Calculated properties

Compound & Case & Functional & Remark & Harmonic wavenumber (intensity-weighted mean) [cm-1] \\
\hline
hydroxylated α-cristobalite SiO2(101) (single silanols, 4.9 OH/nm²) & band of the bend of CH bonded to two C and Hf (mixed with the C-C stretch of CH bonded to two C and Hf; the 3rd highest in wavenumber of 6 such; 4 modes per cell) at the reacting site before the step O-Hf(C5H5)2Cl* + H2O → O-Hf(C5H5)2(OH)* + HCl (earlier: HfCp2Cl2 binds at O-H and loses Cl as HCl), supercell cross-section 1.6 nm² & rev-vdW-DF2 & such values missed their lab check in r2SCAN+rVV10 & 1057 \\